* hexagonal InV<sub>2</sub>C (P6<sub>3</sub>/mmc): vdW-DF density of states N(E) averaged over approximately E<sub>F</sub> ± 0.2 eV 0.653 states/eV per atom
* VNbC2 (P4/mmm): PBEsol density of states N(E) averaged over approximately E<sub>F</sub> ± 0.2 eV 0.508 states/eV per atom, average electron speed at the Fermi level 5.178 10⁵ m/s, VRH shear modulus G 215.8 GPa, aggregate Young's modulus Y (VRH) 528.3 GPa, stiffness matrix element C11 596.6 GPa, stiffness matrix element C12 232.6 GPa
* TiMoTe4 (P-6m2): LDA density of states N(E) averaged over approximately E<sub>F</sub> ± 0.2 eV 0.359 states/eV per atom
* cubic AgNiCu<sub>2</sub> (F-43m): LDA density of states N(E) averaged over approximately E<sub>F</sub> ± 0.2 eV 0.418 states/eV per atom, average electron speed at the Fermi level 6.307 10⁵ m/s
* rhombohedral PdRu (R-3m): PBE density of states N(E) averaged over approximately E<sub>F</sub> ± 0.2 eV 1.439 states/eV per atom, average electron speed at the Fermi level 3.793 10⁵ m/s, ΔE (vs. P4/mmm phase) -44.73 meV atom⁻¹
* cubic titanium arsenide (Fm-3m): r2SCAN density of states N(E) averaged over approximately E<sub>F</sub> ± 0.2 eV 0.764 states/eV per atom, average electron speed at the Fermi level 4.517 10⁵ m/s
* Ni2Cu3Co3 (P-6m2), on the lattice of Ni2Cu3Al3: PBE density of states N(E) averaged over approximately E<sub>F</sub> ± 0.2 eV 1.615 states/eV per atom, spin polarisation in the vicinity of the Fermi level -78.07 %, maximum local spin moment 1.824 μ_B
* NaCl-type tin antimonide: PBE density of states N(E) averaged over approximately E<sub>F</sub> ± 0.2 eV 0.475 states/eV per atom, average electron speed at the Fermi level 13.04 10⁵ m/s, unscreened plasma energy averaged over polarisation directions 8.683 eV, mean ρ<sub>0</sub> × λ over crystal directions 9.047 10⁻¹⁶ Ω m²
* TaWSe4 (P-6m2): rev-vdW-DF2 density of states N(E) averaged over approximately E<sub>F</sub> ± 0.2 eV 0.440 states/eV per atom
* hexagonal MoTiN<sub>2</sub> (P-6m2), uniaxial strain ∥ [1-100]: +2.4%, transverse dimensions constant: PBE density of states N(E) averaged over approximately E<sub>F</sub> ± 0.2 eV 0.638 states/eV per atom, average electron speed at the Fermi level 2.547 10⁵ m/s, E<sub>strain</sub> 8.316 meV atom⁻¹, σ (uniaxial, tension positive) 11.77 GPa
* rhombohedral ordered Nb<sub>0.5</sub>Ta<sub>0.5</sub> (R-3m): PW91 density of states N(E) averaged over approximately E<sub>F</sub> ± 0.2 eV 1.399 states/eV per atom
* trigonal Zr<sub>2</sub>NbO<sub>6</sub> (P-3m1): PBEsol (remark: doubtful: the average over energy may be far from the value at the Fermi level itself, and can even change the other way) density of states N(E) averaged over approximately E<sub>F</sub> ± 0.2 eV 0.712 states/eV per atom
* VSnS4 (Cmmm), at 2 GPa: MS2 density of states N(E) averaged over approximately E<sub>F</sub> ± 0.2 eV 0.240 states/eV per atom, spin polarisation in the vicinity of the Fermi level 64.96 %, maximum local spin moment 1.271 μ_B
* rock-salt tin monophosphide: optB86b-vdW density of states N(E) averaged over approximately E<sub>F</sub> ± 0.2 eV 0.340 states/eV per atom, average electron speed at the Fermi level 13.23 10⁵ m/s
* rhombohedral AgZrTeSe (R3m), at a pressure of 8 GPa: LDA density of states N(E) averaged over approximately E<sub>F</sub> ± 0.2 eV 0.558 states/eV per atom, average electron speed at the Fermi level 4.427 10⁵ m/s
* RuRhCo2 (Cm), +2% biaxial strain in the (010) plane: PBE density of states N(E) averaged over approximately E<sub>F</sub> ± 0.2 eV 1.349 states/eV per atom, average electron speed at the Fermi level 2.672 10⁵ m/s, spin polarisation in the vicinity of the Fermi level -3.03 %, maximum local spin moment 1.515 μ_B, average in-plane stress (tensile positive) 7.808 GPa
* AuC6 (P6/mmm), at 6 GPa: PBE density of states N(E) averaged over approximately E<sub>F</sub> ± 0.2 eV 0.156 states/eV per atom
* CoNiPAs (Pmm2), at 4 GPa: r2SCAN density of states N(E) averaged over approximately E<sub>F</sub> ± 0.2 eV 0.550 states/eV per atom
* BaPt5 (P6/mmm), -1.5% biaxial strain in the (0001) plane: PBEsol density of states N(E) averaged over approximately E<sub>F</sub> ± 0.2 eV 0.625 states/eV per atom
* tetragonal Ge<sub>3</sub>C (P-4m2), applied [100]–[001] shear of +2.4%: GFN1-xTB (tight binding) density of states N(E) averaged over approximately E<sub>F</sub> ± 0.2 eV 0.063 states/eV per atom, E<sub>strain</sub> 1.641 meV atom⁻¹, stress in shear 1.212 GPa
* RuCo (Cm), -1.5% uniaxial strain along [001]: PBEsol density of states N(E) averaged over approximately E<sub>F</sub> ± 0.2 eV 1.275 states/eV per atom, spin polarisation in the vicinity of the Fermi level 0.80 %, maximum local spin moment 0.603 μ_B, E<sub>strain</sub> 4.225 meV atom⁻¹, σ (uniaxial, tension positive) -7.540 GPa
* La2Mg3Cd5 (Amm2): MS2 density of states N(E) averaged over approximately E<sub>F</sub> ± 0.2 eV 0.668 states/eV per atom
* antiperovskite InTi<sub>3</sub>C: PBEsol density of states N(E) averaged over approximately E<sub>F</sub> ± 0.2 eV 0.672 states/eV per atom, unscreened plasma energy averaged over polarisation directions 2.833 eV, mean ρ<sub>0</sub> × λ over crystal directions 16.06 10⁻¹⁶ Ω m²
* cubic MoGe (P2<sub>1</sub>3), +1% biaxial strain parallel to (001): PBE density of states N(E) averaged over approximately E<sub>F</sub> ± 0.2 eV 0.770 states/eV per atom, E<sub>strain</sub> 3.646 meV atom⁻¹, average in-plane stress (tensile positive) 3.686 GPa